DFT results

| Formula | System | Functional | Remark | Initial-state chemical shift of the Ga 1s binding energy from its mean in the defect-free film [eV] | Ga 1s BE shift (initial state only, same atom, defective minus pristine) [eV] |
|---|---|---|---|---|---|
| underdense amorphous InGaZnO4 of density 4.75 g/cm³ | Ga atom (bonded to 4 O; 3.96 Å from the defect) at an O vacancy holding one H (charge -1; as H on metal; the missing O was bonded to 2 In and 1 Ga; nearest metals Ga at 1.7 Å, In at 2.6 Å, Ga at 3.2 Å, Zn at 3.3 Å and In at 3.5 Å) | DFT (r2SCAN) | not checked against measurements; a learned potential made the glass; it may ionize in a larger cell; metals trap two of the electrons, and in HSE06 such forms are almost never as stable as charge +1; without the cell's charged background, about 0.2 eV higher per unit of positive charge; with the core hole its sign may differ | -0.28 | 0.05 |